Computed values

Hf3TiRh4Bi4 (P-43m) | PBEsol | reciprocal of the direction-averaged inverse hole effective mass 0.334 m₀ | Hill-averaged shear modulus G_H 52.78 GPa | Young's modulus (Voigt–Reuss–Hill average) 140.6 GPa | stiffness matrix element C11 213.2 GPa | stiffness matrix element C12 102.7 GPa
ZnAgCl3 (P-31m) | r2SCAN (remark: doubtful) | reciprocal of the direction-averaged inverse hole effective mass 2.479 m₀
Cd5SSe4 (R3m) | r2SCAN | reciprocal of the direction-averaged inverse hole effective mass 0.267 m₀
RhAlCl6 (C2) | mBEEF (remark: doubtful) | reciprocal of the direction-averaged inverse hole effective mass 2.991 m₀
MgTl2SnS4 (I-42m) | r²SCAN+rVV10 | reciprocal of the direction-averaged inverse hole effective mass 0.571 m₀
KSrSb (P63/mmc) | r2SCAN | reciprocal of the direction-averaged inverse hole effective mass 0.193 m₀
MgGeZn2SO3 (Pmm2) | TASK (remark: doubtful) | reciprocal of the direction-averaged inverse hole effective mass 3.520 m₀
BaCa8P6 (R-3) | r2SCAN | reciprocal of the direction-averaged inverse hole effective mass 0.768 m₀ | Hill-averaged shear modulus G_H 22.73 GPa | Young's modulus (Voigt–Reuss–Hill average) 58.00 GPa | stiffness matrix element C11 80.18 GPa | stiffness matrix element C12 37.60 GPa | stiffness matrix element C13 30.55 GPa
BeCd3HgTe5 (P1) | HSE06 | reciprocal of the direction-averaged inverse hole effective mass 0.225 m₀ | mixing enthalpy with respect to I-4 BeCd4Te5 and I-4 BeHg4Te5 1.140 meV per atom
NaBeBi (P63/mmc) | BEEF-vdW | reciprocal of the direction-averaged inverse hole effective mass 0.147 m₀ | Hill-averaged shear modulus G_H 19.46 GPa | Young's modulus (Voigt–Reuss–Hill average) 47.75 GPa | stiffness matrix element C11 101.1 GPa | stiffness matrix element C12 26.20 GPa
LiMgBi (P63mc) | HLE16 | reciprocal of the direction-averaged inverse hole effective mass 0.094 m₀
silver metaborate (AgBO2) (I-42d) | r²SCAN+rVV10 (remark: doubtful) | reciprocal of the direction-averaged inverse hole effective mass 2.309 m₀
SrZn2O3 (Cmmm) | HSE06 (remark: doubtful) | reciprocal of the direction-averaged inverse hole effective mass 0.841 m₀
NaLiTa2S4 (P-3m1) | PBEsol | reciprocal of the direction-averaged inverse hole effective mass 0.607 m₀ | Hill-averaged shear modulus G_H 60.08 GPa | Young's modulus (Voigt–Reuss–Hill average) 147.5 GPa | stiffness matrix element C11 199.8 GPa | stiffness matrix element C12 52.82 GPa
BaSrLaTaO6 (Cm) | optB88-vdW (remark: doubtful) | reciprocal of the direction-averaged inverse hole effective mass 3.362 m₀
Ag2HgSnS2Te2 (C2) | HSE06 | reciprocal of the direction-averaged inverse hole effective mass 0.208 m₀
Lu3GaC2F4 (Cm) | r2SCAN (remark: doubtful) | reciprocal of the direction-averaged inverse hole effective mass 0.857 m₀
Mg2BeP2 (P3m1) | GLLB-SC | reciprocal of the direction-averaged inverse hole effective mass 0.487 m₀
Rb2KNaPt2C4 (Cm) | PBEsol (remark: doubtful) | reciprocal of the direction-averaged inverse hole effective mass 0.478 m₀
BaTiV2O8 (P-3m1) | r2SCAN (remark: doubtful) | reciprocal of the direction-averaged inverse hole effective mass 2.160 m₀
Cs2K2Cd4AsP3 (Cm) | r2SCAN | reciprocal of the direction-averaged inverse hole effective mass 0.120 m₀ | highest Γ-point phonon frequency of the simulation cell 294.6 cm-1 | mixing enthalpy with respect to P-3m1 CsKCd2P2 and P-3m1 CsKCd2As2 2.059 meV per atom
BaMgS2 (Pnma) | PBEsol+D3 | reciprocal of the direction-averaged inverse hole effective mass 0.719 m₀
FrCsIn2S4 (C2) | r2SCAN | reciprocal of the direction-averaged inverse hole effective mass 1.575 m₀ | highest Γ-point phonon frequency of the simulation cell 342.8 cm-1 | mixing enthalpy with respect to C2/c FrInS2 and C2/c CsInS2 0.835 meV per atom
BaAs (P-6m2) | r2SCAN (remark: doubtful) | reciprocal of the direction-averaged inverse hole effective mass 0.970 m₀